r2SCAN+U gives LaMoO3 [Pnma] a free path beyond which half of the heat is carried at 300 K by the Boltzmann equation in r2SCAN+U of 40.3 nm and a share of the heat-carrying phonons' scattering that is by four-phonon collisions at 300 K by the Boltzmann equation in r2SCAN+U of 8.0 %.
r2SCAN+U gives double perovskite Ba₂NiMoO₆ [Fm3̄m, No. 225] a free path beyond which half of the heat is carried at 300 K by the Boltzmann equation in r2SCAN+U of 32.1 nm and a share of the heat-carrying phonons' scattering that is by four-phonon collisions at 300 K by the Boltzmann equation in r2SCAN+U of 6.9 %.
HSE06 hybrid DFT predicts that scheelite-type samarium orthoarsenate (remark: 4f moments left out) has a net moment of 0.0 μB/atom.
r2SCAN meta-GGA gives a (310)-oriented surface of half-Heusler ThNiSn (spin-restricted) a surface energy of 1.5 J/m2.